Compound & Space group & System & Functional & Result \\
\hline
tetragonal LaPt$_2$GeSi & P4/nmm & - & DFT (PBE) & density of electronic states g(E) within roughly 0.2 eV on either side of the Fermi level 0.549 states/eV per atom \\
(100)-oriented orthorhombic TiMo surface & Cmmm & slab thickness = 6.3 Å & DFT (r2SCAN) & theoretical energy gap 0.0 eV \\